DFT results

BaSrZr2O6 (space group Amm2), started as Amm2 by DFT-LDA (remark: doubtful: it includes the strain energy of another functional's geometry) -> formation energy -3.63 eV per atom